DFT results

TiNb2Si2C5 (space group P3m1) by HSEsol → calculated band gap 0.00 eV
HgZn3S3Te (space group R3m), +0.8% uniaxial strain along [1-100] by DFT-r2SCAN → wavenumber of the lowest-lying optical phonon at the Brillouin zone centre (negative if imaginary) 10.83 cm^-1
MgTa₂C (space group R3̄m, no. 166) by LDA (VWN) → electronic density of states near the Fermi level (within about 0.2 eV) 0.475 states/eV per atom, mean carrier speed at the Fermi energy 2.884 10⁵ m/s
La2CSe (space group P63/mmc) by DFT-HSE06 → wavenumber of the lowest-lying optical phonon at the Brillouin zone centre (negative if imaginary) -142.7 cm^-1
RuZnGaAl (space group F-43m) by r2SCAN+D3(BJ)-ATM → cell volume per atom 13.8 Å^3/atom
KIrSe₂ (space group R3m, no. 160) by DFT (LDA) → calculated band gap 0.74 eV
Sn₆SiO₈ (space group F4̄3m, no. 216) by HISS (remark: doubtful) → reciprocal of the direction-averaged inverse hole effective mass 1.272 m₀
In₄Co (space group I4/m, no. 87), lattice fixed to that of Mg₄Co by SevenNet-l3i5 (machine-learned potential) → wavenumber of the lowest-lying optical phonon at the Brillouin zone centre (negative if imaginary) 56.06 cm^-1
Li3SbSe4 (space group I-42m) by B1WC → calculated smallest valence-to-conduction band gap at the same k-point 2.496 eV
ReFeB2 (space group Amm2) by DFT-r2SCAN → electronic density of states near the Fermi level (within about 0.2 eV) 0.443 states/eV per atom, mean carrier speed at the Fermi energy 4.132 10⁵ m/s, spin polarization P close to the Fermi level -17.41 %, largest on-site spin moment 2.163 μ_B
LaZrCo₂Ge₂ (space group P3̄m1, no. 164) by SevenNet-0 (machine-learned potential) → cell volume per atom 18.4 Å^3/atom
Al₃BP₃Sb (space group Amm2, no. 38) by DFT-PBEsol (remark: doubtful) → average high-frequency dielectric constant 10.12, directionally averaged long-wavelength refractive index 3.181